{"formula": "B6P", "sg": "R-3m, No. 166", "experiment": "density = 2.6 g/cm³ (rhombohedral), a = 5.984, c = 11.85 Å (boron carbide type, 300 K, X-ray diffraction)", "xc": "PBEsol", "density [g/cm3]": 2.622, "mean nearest-neighbour distance [Å]": 1.762, "cell parameter a [Å]": 5.971, "length of lattice vector c [Å]": 11.79, "average nearest-neighbor distance at the 3-coordinate P site [Å]": 1.909}
{"formula": "CuSn2Te2F2", "sg": "P-4m2, No. 115", "xc": "PBEsol", "density [g/cm3]": 6.674, "mean nearest-neighbour distance [Å]": 2.516, "cell parameter a [Å]": 4.004, "length of lattice vector c [Å]": 9.222, "average nearest-neighbor distance at the 4-coordinate Cu site [Å]": 2.536}
{"formula": "Cd2HgSSe2", "sg": "Imm2, No. 44", "xc": "HSE06", "density [g/cm3]": 6.096, "mean nearest-neighbour distance [Å]": 2.612, "cell parameter a [Å]": 4.295, "b-axis lattice constant [Å]": 4.294, "length of lattice vector c [Å]": 18.18, "average nearest-neighbor distance at the 4-coordinate Hg site [Å]": 2.623}
{"formula": "Bi2Se3", "sg": "P-3m1, No. 164", "experiment": "Bi2Se3 (R-3m): density = 7.51 g/cm³ (298 K)", "xc": "r²SCAN+D3(BJ)", "density [g/cm3]": 7.364, "mean nearest-neighbour distance [Å]": 2.894, "cell parameter a [Å]": 4.135, "length of lattice vector c [Å]": 9.974, "average nearest-neighbor distance at the 6-coordinate Bi site [Å]": 2.961}